First-principles data

According to SCC-DFTB (tight binding), the (001) facet of face-centered cubic elemental silver (8.0 Å slab) has a calculated E_gap of 0.00 eV. Measurements on bulk Ag (Fm-3m) find a band gap of 0 eV (a metal, no gap). According to PBE0@PBE, the (111) facet of antifluorite sodium telluride (12.3 Å slab) has a calculated E_gap of 3.71 eV.